crystal; space group; theory; result
orthorhombic B2AsP; Pna2_1; the study of doping limits (r²SCAN+rVV10, against HSE06's band edges); "depth of the n-type pinning level below the bottom of the conduction band -0.12 eV; E_pin(p-type) − E_VBM -1.21 eV"
enargite-type copper(I) tetrathiophosphate; -; an optimally tuned hybrid (PBE-based, with a spin-orbit correction); computed smallest vertical gap minus fundamental gap at the optimally tuned hybrid level 0.09 eV
Mn3Ge; I4mm; DFT (r2SCAN); mean atomic volume 13.8 Å^3/atom
tetragonal Ta14W2Sb; I4/mmm; r²SCAN+rVV10; "density ρ 16.64 g/cm3; energy above the lowest-energy combination of other phases 79 meV per atom; cohesive energy 8.03 eV per atom; DOS(EF) 0.94 per eV per atom"
HfSnB; P-3m1; DFT (r2SCAN); "modulus of rigidity 83 GPa; Young's modulus 205 GPa"
tetragonal BaYPd4Ge2Si2; P4/mmm; DFT (r2SCAN); "modulus of rigidity 34 GPa; Young's modulus 90 GPa"
orthorhombic Ba2(PO4)I; Pbca; r²SCAN+rVV10; net spin moment 0.00 μB/atom
rhombohedral Sc16HfSi15O56; R-3m; DFT (r2SCAN); "density ρ 4.50 g/cm3; energy above the lowest-energy combination of other phases 91 meV per atom; cohesive energy 6.78 eV per atom"